Simulation summary

| compound | space group | system | functional | remark | result |
|---|---|---|---|---|---|
| single Mo adatom on the Al-terminated C2/m Al8Mo3(100) surface | - | ideal cut, lowest-energy termination, cell with β = 101° | RPBE | not checked against measurements; its lowest form is Mo on Al's site plus Al adatom; uses lower magnetic states in which it wasn't relaxed | E_form^eff (T = 300 °C, vs. bulk crystal at exact stoichiometry) 1.01 eV |
| gaseous MoO2Cl2(OH2)⁺ | - | doublet, cation of: aquadichlorodioxomolybdenum | ωB97X-D3(BJ) | - | widest angle at molybdenum between Mo–Cl and Mo–O bonds 147 deg; smallest O–Mo–O bond angle 92 deg; largest O–Mo–O bond angle 108 deg |
| Pd | Fm-3m | in tension along [110], other stresses relaxed | r²SCAN | a lower, probably false magnetic state was set aside; run without spin, though a magnetic state lies lower at the highest stress | minimum Pd–Pd distance at maximum stress among atoms that are neighbors in the unstrained crystal 2.72 Å; d_max(Pd–Pd) at peak stress over the neighbour pairs of the undeformed lattice 3.04 Å |
| adsorbate-free Ru(0001) | - | surface Ru atom (bonded to 9 Ru, and to N of the adsorbate; level with the adsorbate-free surface's top heavy atom; one of 2 alike) beside intact adsorbed N2H4, coverage 0.99 per nm² | r2SCAN on r2SCAN+rVV10 geometries | - | ground-state QTAIM charge of Ru 0.09 e; q_Bader(Ru) with the core hole (hole charge included) -0.20 e |